Calculated properties

1. amorphous InGaZnO4 of low density (5.24 g/cm³), O atom (bonded to 3 In and 1 Ga; 2.50 Å from the defect) at interstitial H (charge -1; as H on metal; nearest metals Ga at 1.6 Å, Zn at 2.4 Å, Zn at 2.4 Å, Zn at 2.8 Å and In at 3.0 Å): r²SCAN (remark: such values missed their lab check; a learned potential made the glass; usually not the lowest form at this charge) ¹⁷O NMR quadrupolar coupling parameter C_Q -1.45 MHz, asymmetry parameter η of the electric field gradient tensor 0.64